Simulation summary

According to HSE, Mg2Mn(CN2)3 in C2/m has a theoretical band-gap energy of 4.13 eV.
At the DD-r²SCANH with spin-orbit coupling level, tetragonal Mg₂GeSe₄ in I4̄2m, tetragonal shows a theoretical band-gap energy of 3.53 eV. In the lab, Mg2GeSe4 (orthorhombic, Pnma) shows a band gap of 2.02 eV (single crystal).